First-principles data

orthorhombic LaPd$_{2}$As$_{2}$ in Fmmm, No. 69
functional: r2SCAN
DOS near E$_{F}$ (about ±0.4 eV): 0.328 states/eV per atom

monoclinic ordered Fe$_{2}$Pt$_{2}$Al$_{0.5}$Ga$_{0.5}$ in P2/m, No. 10
functional: PBEsol
DOS near E$_{F}$ (about ±0.4 eV): 0.766 states/eV per atom
spin polarisation near the Fermi level: -43.74 %
G$_{VRH}$: 59.46 GPa
aggregate Young's modulus Y (VRH): 162.6 GPa
ω$_{max}$(Γ) of the simulation cell: 326.3 cm^-1
highest spin moment of any atom: 2.675 μ_B

cubic In$_{4}$Te$_{3}$N in Pm$\bar{3}$m, No. 221
functional: PBEsol
DOS near E$_{F}$ (about ±0.4 eV): 0.406 states/eV per atom
G$_{VRH}$: 21.89 GPa
aggregate Young's modulus Y (VRH): 57.82 GPa
ω$_{max}$(Γ) of the simulation cell: 159.1 cm^-1
VRH Poisson's ratio: 0.321
longitudinal wave speed c$_{L}$ in a polycrystal: 3.478 km/s

monoclinic CaLaMg$_{4}$As$_{4}$ in C2/m, No. 12
functional: HSE06
DOS near E$_{F}$ (about ±0.4 eV): 0.210 states/eV per atom

tetragonal Au$_{2}$InO$_{4}$ in I4$_{1}$/a, No. 88
functional: HSE06
DOS near E$_{F}$ (about ±0.4 eV): 0.391 states/eV per atom

monoclinic Al$_{3}$AsTe$_{2}$ in C2/m, No. 12
functional: LDA
DOS near E$_{F}$ (about ±0.4 eV): 0.265 states/eV per atom

tetragonal BaNiSi in P4/nmm, No. 129
functional: HSE06
DOS near E$_{F}$ (about ±0.4 eV): 0.559 states/eV per atom

rhombohedral B$_{6}$C in R$\bar{3}$m, No. 166
functional: SCAN+rVV10
DOS near E$_{F}$ (about ±0.4 eV): 0.145 states/eV per atom

TiW2MoSi8 in Cmmm
functional: r²SCAN+SOC
DOS near E$_{F}$ (about ±0.4 eV): 0.228 states/eV per atom

rhombohedral CoFe in R$\bar{3}$m, No. 166
functional: r2SCAN
DOS near E$_{F}$ (about ±0.4 eV): 0.426 states/eV per atom
spin polarisation near the Fermi level: -37.26 %
ω$_{max}$(Γ) of the simulation cell: 281.0 cm^-1
highest spin moment of any atom: 3.099 μ_B
measured: CoFe (Pm-3m): ordered moment 2.9 μB (for Fe)

trigonal Ti$_{2}$VC$_{2}$Si in P3m1, No. 156
functional: LDA
DOS near E$_{F}$ (about ±0.4 eV): 0.371 states/eV per atom

monoclinic ordered TaNbVAs$_{0.5}$P$_{2.5}$ in Cm, No. 8
functional: vdW-DF3-opt2
DOS near E$_{F}$ (about ±0.4 eV): 0.337 states/eV per atom